r2SCAN meta-GGA predicts that Al8Fe4La in #12 has a DOS within ~0.4 eV of EF of 0.502 states/eV per atom, a spin polarisation in the vicinity of the Fermi level of -42.20 % and a maximum local spin moment of 1.987 Bohr magnetons.
HISS predicts that a neutral bismuth vacancy in Bi2CoTi4 in #15 (28-atom cell) has a DOS within ~0.4 eV of EF of 0.635 states/eV per atom.
HSE06 hybrid DFT predicts that PtCoO4 in #109 has a DOS within ~0.4 eV of EF of 0.131 states/eV per atom, a spin polarisation in the vicinity of the Fermi level of -94.69 % and a maximum local spin moment of 0.325 Bohr magnetons.
DFT (PBEsol) gives GaTi2 in #139 a DOS within ~0.4 eV of EF of 0.856 states/eV per atom.
DFT (PBEsol) predicts that a neutral Si vacancy (site 1 of 2) in Ba2ZnSi3 in Fmmm (24-atom cell) has a DOS within ~0.4 eV of EF of 0.540 states/eV per atom.
HSEsol predicts that CoCr7Mo2Sc2 in #35 (close pair) has a DOS within ~0.4 eV of EF of 0.592 states/eV per atom.
r²SCAN+D3(BJ)-ATM gives a neutral tantalum antisite on the vanadium site in WV3Ta2 in #166 (24-atom cell) a DOS within ~0.4 eV of EF of 0.632 states/eV per atom.
DFT (PBEsol) predicts that Pd12TeSeS2 in #44 has a DOS within ~0.4 eV of EF of 0.608 states/eV per atom.